| crystal | space group | system | functional | theoretical widest gap near the Fermi level [eV] | theoretical gap between filled and empty levels [eV] |
|---|---|---|---|---|---|
| rhombohedral magnesium cadmium sulfide Mg₃Cd₅S₈ | R3m, no. 160 | neutral antisite Mg on the Cd sublattice (site 2 of 5), supercell size: 48 atoms | DFT-HSE06 | 2.718 | 2.718 |
| orthorhombic WMoSe₃Te | Pmm2, no. 25 | S atom occupying a Se lattice site (site 2 of 3), substituted fraction x = 1/12 | HSE06+D3(BJ) | 0.915 | 0.915 |